When CaPbSe2 (Cmmm, #65) is calculated with r2SCAN, the volume is 28.0 Å³ per atom.
We ran HSE06 on Cu7Si (Fm-3m, #225) (+1% uniaxial strain along [110], other dimensions held) and found that its theoretical band gap is 0.00 eV.
When LaTiSiGe2 (I-4m2, #119) is calculated with HSE06, the theoretical band gap is 0.00 eV.
When MnP-type WP (Pnma, #62) is calculated with GAM, the lowest optical phonon at the zone centre (negative if imaginary) is 146.7 cm⁻¹.
When InGa2AlAs4 (Pmm2, #25) (+1.6% biaxial strain in the (100) plane) is calculated with SevenNet-0 (machine-learned potential), the lowest optical phonon at the zone centre (negative if imaginary) is 52.11 cm⁻¹.
When LaPtAl3 (I4mm, #107) is calculated with HSE06, the volume is 20.4 Å³ per atom.
We ran MACE-MPA-0 (machine-learned potential) on Pb4Cd2Se3STe2 (Cm, #8) and found that its shear modulus (Hill average) is 15.10 GPa, its Young's modulus (Hill average) is 40.58 GPa, its highest zone-centre vibration of the computed cell is 181.4 cm⁻¹, its energy of mixing from Pb2CdSe2Te and Pb2CdS2Te in the P3m1 structure is 2.914 meV/atom, its Poisson's ratio (Hill average) is 0.344 and its longitudinal speed of sound in a polycrystal is 2.907 km/s.
When LuZrN2 (R-3m) is calculated with PBEsol (remark: without LO-TO splitting), the highest zone-center phonon is 566 cm⁻¹.